Calculated properties

According to MACE-MPA-0 (machine-learned potential), a neutral Ni vacancy (next to 3 In, 5 Ni and 3 Sn) in Ni6In2SnSb (space group P-6m2) (30-atom cell, from the pure elements) has a defect formation energy of 0.59 eV.